At the ωB97X-D3(BJ) level, gaseous SiCl2(OEt) (name: dichloro(ethoxo)silicon) shows a stockholder (Hirshfeld) charge on Si of 0.34 e, a min. signed Hirshfeld charge on one Cl atom of -0.12 e, a most positive chlorine Hirshfeld atomic charge of -0.11 e, a net charge on the OC2H5 ligand from Hirshfeld population analysis of -0.11 e, a Hirshfeld spin on Si of 0.66 and a Hirshfeld N_α − N_β for each Cl atom of 0.11.
At the optB88-vdW//r²SCAN+rVV10 level, the reaction [I]* + Hf(NMe2)4 → NMe2* + [I]Hf(NMe2)3 (Hf(NMe2)4 = tetrakis(dimethylamido)hafnium) at a full inhibitor layer of iodoethane (bound by EtI → C2H5* + I*; 1.7 per nm²) on OH-terminated amorphous HfO2 (6.7 OH nm⁻²) (surface cell area 1.19 nm²) (remark: not checked against measurements; one patch of a glass that a learned potential made; other bonds change too) shows a reaction energy to the fully separated products, referenced to the separated reactants of -0.84 eV.